The reaction SiCl4(g) → SiCl3* + Cl* (dissociative adsorption) at the two atoms of one dimer (bare Si and bare Si) on 2×1-reconstructed Si(001) with all other surface sites terminated by Cl (computational cell spanning 2.36 nm^2) was studied in r²SCAN+rVV10, where its Si-Si distance at the transition state (a bond that the reaction forms) equals 3.18 Å, its Cl-Si distance at the transition state (a bond that the reaction forms) equals 2.24 Å and its Si-Cl distance at the transition state (a bond that the reaction breaks) equals 2.28 Å.

The N-N pair (N_i–N_i) in monoclinic hafnium oxide (P2_1/c, monoclinic) (charge +4, Ci symmetry, local vibrational mode: the 3rd highest of 5, shared by the defect's N and N) was studied in PBEsol at r²SCAN's lattice (remark: its lab check passed, but had no case like this), where its harmonic wavenumber equals 869 cm-1.

Within LAK on r²SCAN geometries, a Zn atom (bonded to 3 O; to 4 O without the defect; 2.04 Å from the defect) at an O vacancy (charge 0; the missing O was bonded to 1 In and 3 Zn; nearest metals In at 1.9 Å, Zn at 2.0 Å, Zn at 2.5 Å, Zn at 2.6 Å and Zn at 3.3 Å) in a-InZnO (In:Zn = 1:2) (remark: such values missed their lab check; a learned potential made the glass; the structure isn't a minimum in HSE06; includes a lasting rearrangement of the glass) is found to have a quadrupole coupling C_Q of ⁶⁷Zn of -7.8 MHz.

Within LAK + Boltzmann transport with a constant mean free path, θ-tantalum nitride (structure optimized with r2SCAN) (remark: the same calculation in r2SCAN missed its lab check; its Fermi surface is small, so slight doping could change this greatly) is found to have an ordinary weak-field Hall coefficient at 295 K (negative if electron-like) (field along a) of 99.7 ×10⁻¹⁰ m³/C, an ordinary weak-field Hall coefficient at 295 K (negative if electron-like) (field along c) of 129 ×10⁻¹⁰ m³/C and an ordinary weak-field Hall coefficient at 295 K (negative if electron-like) (averaged over directions) of 110 ×10⁻¹⁰ m³/C.

an interstitial O2 molecule in 3:2:1 amorphous In-Ga-Zn oxide (ratio In:Ga:Zn) (site beside a cavity, triplet O2 when q = 0, no metal–O bond at either end) was studied in HISS (remark: a learned potential made the glass; not checked against measurements, and a related check on crystals missed; one site in one model; includes a lasting rearrangement of the glass), where its effective correlation energy U equals -0.37 eV.

CHCC on Al-terminated Al3Ti(110) was studied in RPBE//rev-vdW-DF2 (remark: the same calculation in rev-vdW-DF2 missed its lab check), where its formation energy (against CH4(g) and H2(g)) equals 4.94 eV.

An In atom (neighbours O at 2.10, 2.10, 2.10, 2.21 and 2.35 Å; H at 2.28 Å; nearest metal Ga at 2.96 Å; 2.28 Å from the defect) at an O vacancy holding two H (charge +1; as two H on metals; the missing O was bonded to 2 In and 1 Ga; nearest metals Ga at 1.7 Å, In at 2.0 Å, In at 2.4 Å, Ga at 3.3 Å and Zn at 3.9 Å) in low-density a-InGaZnO4 model with ρ = 4.75 g·cm⁻³ was studied in LAK on r²SCAN geometries (remark: a learned potential made the glass; the structure isn't a minimum in HSE06; the isotropic part lacks core polarization; this form is never the stable one in HSE06), where its isotropic ¹¹⁵In hyperfine coupling equals -145 MHz, its principal ¹¹⁵In hyperfine value (smallest in size) equals -136 MHz, its principal ¹¹⁵In hyperfine value (middle in size) equals -147 MHz and its principal ¹¹⁵In hyperfine value (largest in size) equals -151 MHz.

An O atom (bonded to 1 In and 2 Ga; 3.53 Å from the defect) at an O vacancy (charge +2; the missing O was bonded to 1 In and 2 Ga; nearest metals Ga at 1.7 Å, Ga at 2.1 Å, In at 2.8 Å, Zn at 3.0 Å and Ga at 3.4 Å) in amorphous In-Ga-Zn oxide (In:Ga:Zn = 1:4:1) was studied in r2SCAN meta-GGA (remark: such values missed their lab check; a learned potential made the glass), where its quadrupole coupling C_Q of ¹⁷O equals 4.33 MHz and its field-gradient asymmetry η equals 0.63.